Calculations on Y₃MnAlPS₆ (P1) (intermediate pair configuration) with HSE12 (remark: not the ground state; doubtful: it includes the strain energy of another functional's geometry) yield an E_int of the pair (< 0 for attraction) of 0.751 eV.